Al6PAs3Sb2 [P-4m2] by LDA → electron effective mass 0.17 m_e
Pb2AlNbO6 [I4/m] by r2SCAN (remark: doubtful) → electron effective mass 0.67 m_e
MgSbS2Br [C2/m] by r2SCAN (remark: doubtful) → electron effective mass 0.44 m_e
ordered Cd0.6Hg0.4Te [R3m] by rMGGAC → electron effective mass 0.11 m_e
B2CTe [I-42d] by GLLB-SC → electron effective mass 0.27 m_e
Cs2SrCdBi2 [P-4m2] by PBEsol (remark: doubtful: the gap is so narrow that the bands may be inverted) → electron effective mass 0.07 m_e
ordered Sr0.8Ba0.2S [I4/mmm] by mBEEF → electron effective mass 0.48 m_e
SrPb4Se5 [Immm] by GAM (remark: doubtful) → electron effective mass 0.33 m_e
Sr3Ra3Te2O4 [P-1] by PBEsol → electron effective mass 0.26 m_e
RbIrS2 [R-3m] by optB88-vdW → electron effective mass 0.38 m_e
NbY2KO6 [C2/m] by r2SCAN (remark: doubtful) → electron effective mass 3.77 m_e
SnIrCuS4 [Imma] by SOGGA → electron effective mass 0.42 m_e
GaAlIn4P2Sb4 [P1] by HSE06 → electron effective mass 0.06 m_e
Al5ScN6 [P3m1] by M11-L → electron effective mass 1.23 m_e
Ca2BaF6 [Immm] by optB88-vdW → electron effective mass 0.52 m_e
BaSrAsI [R3m] by HSE06 → electron effective mass 0.45 m_e
NaAgCd4Ga2Se8 [Pm] by PBEsol → electron effective mass 0.08 m_e
RbAsTe2 [R3m] by PBEsol → electron effective mass 0.11 m_e
YScIn2N4 [P4mm] by rSCAN → electron effective mass 0.34 m_e
Cd6SeS5 [P-62m] by r2SCAN → electron effective mass 0.12 m_e
ordered Cd0.75Hg0.25S0.75Te0.25 [R3m] by PBEsol (remark: doubtful: the gap is so narrow that the bands may be inverted) → electron effective mass 0.04 m_e
BiAu3La3SbPH3 [R3] by r2SCAN → electron effective mass 0.36 m_e
ordered Sn0.5Ge1.5O3 [R3] by HLE16 (remark: doubtful) → electron effective mass 1.20 m_e
Au3Rb2Cs [P4/mmm] by TASK (remark: doubtful) → electron effective mass 0.31 m_e
ordered Sr0.5Ca0.5S [R-3m] by TASK → electron effective mass 0.43 m_e
SrIn2SnO6 [R-3] by r²SCAN+D3(BJ) → electron effective mass 0.34 m_e
ordered LiBaP0.5As0.5 [P-6m2] by HLE16 → electron effective mass 0.54 m_e
Ca2Ba2P2O [I4/mmm] by r2SCAN → electron effective mass 0.26 m_e
TiInNaF6 [P312] by PBEsol (remark: doubtful) → electron effective mass 5.14 m_e
PbCuY3S7 [P63] by r²SCAN+SOC → electron effective mass 0.55 m_e
ordered SrAl1.5Ga2.5S7 [P1] by r²SCAN+rVV10 → electron effective mass 0.40 m_e
ordered Ga0.2Al0.8As [I-4] by PBEsol (remark: doubtful) → electron effective mass 0.32 m_e